Simulation summary

monoclinic HfO2, defect pair of O-site F and Hf-site Nb, charge +1, spin 1/2, on the O site with 3 Hf at a mean 2.08 Å, about C1 symmetry, nucleus: Hf with 7 O at 2.04 to 2.28 Å, 3.47 Å from the atom with the most spin
functional: HSE06
remark: hardly checked against measurements for such a metal; the isotropic part lacks core polarization
A_iso(¹⁷⁷Hf): 7.71 MHz
dipolar ¹⁷⁷Hf hyperfine coupling constant T (A∥ = a_iso + 2T): 0.33 MHz